DFT results

NiCr2S4 in C2/m / r2SCAN / Ni 3d PDOS per atom integrated over occupied states: 8.5 / nickel 3d band centre (filled states only, valence band top at zero): -2.74 eV / Cr 3d PDOS per atom integrated over occupied states: 4.8 / chromium 3d band centre (filled states only, valence band top at zero): -2.47 eV / S 3p PDOS per atom integrated over occupied states: 4.7 / sulfur 3p band centre (filled states only, valence band top at zero): -3.57 eV
Sr3Ce2PuN6 in C2/m / r2SCAN / Pu 5f PDOS per atom integrated over occupied states: 4.9 / plutonium 5f band centre (filled states only, valence band top at zero): -1.14 eV / N 2p PDOS per atom integrated over occupied states: 4.2 / nitrogen 2p band centre (filled states only, valence band top at zero): -1.91 eV
RbKIn2Br4 in P2/m / r2SCAN+rVV10 / In 5p PDOS per atom integrated over occupied states: 0.8 / Br 4p PDOS per atom integrated over occupied states: 5.6 / bromine 4p band centre (filled states only, valence band top at zero): -2.13 eV
Ca3PdAg2 in Cmmm / r2SCAN / Pd 4d PDOS per atom integrated over occupied states: 9.7 / mean energy of the filled palladium 4d states measured from the Fermi level: -2.84 eV / Ag 4d PDOS per atom integrated over occupied states: 9.9 / mean energy of the filled silver 4d states measured from the Fermi level: -5.14 eV
V3MoFe2 in Cmmm / r2SCAN / V 3d PDOS per atom integrated over occupied states: 3.9 / mean energy of the filled vanadium 3d states measured from the Fermi level: -2.15 eV / Mo 4d PDOS per atom integrated over occupied states: 5.5 / mean energy of the filled molybdenum 4d states measured from the Fermi level: -2.53 eV / Fe 3d PDOS per atom integrated over occupied states: 6.7 / mean energy of the filled iron 3d states measured from the Fermi level: -2.95 eV
Ca8AuP5 in I-4 / r2SCAN / Au 5d PDOS per atom integrated over occupied states: 9.9 / gold 5d band centre (filled states only, valence band top at zero): -4.16 eV / P 3p PDOS per atom integrated over occupied states: 4.9 / phosphorus 3p band centre (filled states only, valence band top at zero): -1.16 eV
BaScTe3 in C2/m / r2SCAN+rVV10 / Ba 5p PDOS per atom integrated over occupied states: 6.0 / barium 5p band centre (filled states only, valence band top at zero): -13.19 eV / Sc 3d PDOS per atom integrated over occupied states: 1.7 / scandium 3d band centre (filled states only, valence band top at zero): -1.91 eV / Te 5s PDOS per atom integrated over occupied states: 1.8 / tellurium 5s band centre (filled states only, valence band top at zero): -10.27 eV
SnSbF5 in Pbcm / r2SCAN+rVV10 / Sb 5p PDOS per atom integrated over occupied states: 1.2 / antimony 5p band centre (filled states only, valence band top at zero): -4.18 eV / F 2p PDOS per atom integrated over occupied states: 5.6 / fluorine 2p band centre (filled states only, valence band top at zero): -3.92 eV
AgMnOSe in P4/nmm / r2SCAN / Ag 4d PDOS per atom integrated over occupied states: 9.8 / mean energy of the filled silver 4d states measured from the Fermi level: -4.17 eV / Mn 3d PDOS per atom integrated over occupied states: 5.1 / mean energy of the filled manganese 3d states measured from the Fermi level: -3.33 eV / O 2p PDOS per atom integrated over occupied states: 5.1 / mean energy of the filled oxygen 2p states measured from the Fermi level: -4.92 eV
Cs2Tl3OsO6 in C2/m / r2SCAN / Cs 5p PDOS per atom integrated over occupied states: 5.9 / mean energy of the filled cesium 5p states measured from the Fermi level: -8.88 eV / Tl 6s PDOS per atom integrated over occupied states: 1.7 / mean energy of the filled thallium 6s states measured from the Fermi level: -5.04 eV / Tl 6p PDOS per atom integrated over occupied states: 0.7 / mean energy of the filled thallium 6p states measured from the Fermi level: -4.02 eV
Y6GaS4 in Cmcm / r2SCAN / Y 4d PDOS per atom integrated over occupied states: 2.1 / mean energy of the filled yttrium 4d states measured from the Fermi level: -3.05 eV / Ga 4s PDOS per atom integrated over occupied states: 1.2 / mean energy of the filled gallium 4s states measured from the Fermi level: -6.18 eV / Ga 4p PDOS per atom integrated over occupied states: 2.6 / mean energy of the filled gallium 4p states measured from the Fermi level: -1.63 eV
In3AlF6 in Fm-3m / r2SCAN / F 2p PDOS per atom integrated over occupied states: 5.6 / fluorine 2p band centre (filled states only, valence band top at zero): -4.39 eV
CaPd2GeSi in P4/nmm / r2SCAN / Si 3p PDOS per atom integrated over occupied states: 3.1 / mean energy of the filled silicon 3p states measured from the Fermi level: -3.37 eV
Gd3NbO7 in C2221 / r2SCAN / Gd 5d PDOS per atom integrated over occupied states: 1.2 / gadolinium 5d band centre (filled states only, valence band top at zero): -2.49 eV / Gd 4f PDOS per atom integrated over occupied states: 7.1 / gadolinium 4f band centre (filled states only, valence band top at zero): -2.27 eV / Nb 4d PDOS per atom integrated over occupied states: 2.5 / niobium 4d band centre (filled states only, valence band top at zero): -3.98 eV
Ba2Pd6InBi in C2/m / r2SCAN / Ba 5p PDOS per atom integrated over occupied states: 6.0 / mean energy of the filled barium 5p states measured from the Fermi level: -13.70 eV / Pd 4d PDOS per atom integrated over occupied states: 9.5 / mean energy of the filled palladium 4d states measured from the Fermi level: -2.61 eV / In 5s PDOS per atom integrated over occupied states: 1.3 / mean energy of the filled indium 5s states measured from the Fermi level: -6.01 eV
La3CuAu3 in Imm2 / r2SCAN / Au 5d PDOS per atom integrated over occupied states: 9.5 / mean energy of the filled gold 5d states measured from the Fermi level: -5.04 eV
SrCuSbSe3 in P21/m / r2SCAN+rVV10 / Cu 3d PDOS per atom integrated over occupied states: 9.8 / copper 3d band centre (filled states only, valence band top at zero): -2.03 eV / Sb 5s PDOS per atom integrated over occupied states: 2.0 / antimony 5s band centre (filled states only, valence band top at zero): -8.67 eV / Sb 5p PDOS per atom integrated over occupied states: 2.3 / Se 4p PDOS per atom integrated over occupied states: 4.9
Rb2AgCrCl6 in Fm-3m / r2SCAN+U+rVV10 / Rb 4p PDOS per atom integrated over occupied states: 6.0 / rubidium 4p band centre (filled states only, valence band top at zero): -9.15 eV / Ag 4d PDOS per atom integrated over occupied states: 9.8 / silver 4d band centre (filled states only, valence band top at zero): -1.81 eV / Cr 3d PDOS per atom integrated over occupied states: 4.5 / chromium 3d band centre (filled states only, valence band top at zero): -2.22 eV
Sr4AsBr5 in C2/m / r2SCAN+rVV10 / As 4s PDOS per atom integrated over occupied states: 1.8 / arsenic 4s band centre (filled states only, valence band top at zero): -8.74 eV / As 4p PDOS per atom integrated over occupied states: 5.0 / arsenic 4p band centre (filled states only, valence band top at zero): -0.62 eV / Br 4p PDOS per atom integrated over occupied states: 5.7 / bromine 4p band centre (filled states only, valence band top at zero): -3.67 eV
C6H6CuIN2O in P21/c / r2SCAN+rVV10 / Cu 3d PDOS per atom integrated over occupied states: 9.8 / copper 3d band centre (filled states only, valence band top at zero): -1.46 eV / C 2p PDOS per atom integrated over occupied states: 2.4 / carbon 2p band centre (filled states only, valence band top at zero): -6.33 eV / O 2p PDOS per atom integrated over occupied states: 4.6 / oxygen 2p band centre (filled states only, valence band top at zero): -4.46 eV
ScPSe3S in P-1 / r2SCAN+rVV10 / Sc 3d PDOS per atom integrated over occupied states: 1.6 / scandium 3d band centre (filled states only, valence band top at zero): -2.36 eV / P 3p PDOS per atom integrated over occupied states: 2.9 / Se 4p PDOS per atom integrated over occupied states: 4.4 / selenium 4p band centre (filled states only, valence band top at zero): -2.42 eV / S 3p PDOS per atom integrated over occupied states: 4.6
Y6CoBr10 in P-1 / r2SCAN+rVV10 / Y 4d PDOS per atom integrated over occupied states: 1.9 / yttrium 4d band centre (filled states only, valence band top at zero): -2.95 eV / Co 3d PDOS per atom integrated over occupied states: 7.8 / cobalt 3d band centre (filled states only, valence band top at zero): -1.81 eV / Br 4p PDOS per atom integrated over occupied states: 5.4 / bromine 4p band centre (filled states only, valence band top at zero): -4.92 eV
LaAcInN3 in P21/m / r2SCAN / N 2p PDOS per atom integrated over occupied states: 4.0 / nitrogen 2p band centre (filled states only, valence band top at zero): -1.62 eV
Ca6GaAl in I4/mmm / r2SCAN / Ga 4s PDOS per atom integrated over occupied states: 1.7 / mean energy of the filled gallium 4s states measured from the Fermi level: -5.73 eV / Ga 4p PDOS per atom integrated over occupied states: 3.1 / mean energy of the filled gallium 4p states measured from the Fermi level: -1.36 eV / Al 3p PDOS per atom integrated over occupied states: 3.0 / mean energy of the filled aluminum 3p states measured from the Fermi level: -1.33 eV